Compound  Space group  Functional  Energy of mixing from HgI2Cl and HgI2Br in the P1 structure [meV/atom]
Hg2I4BrCl  P1  SCAN+rVV10  1.296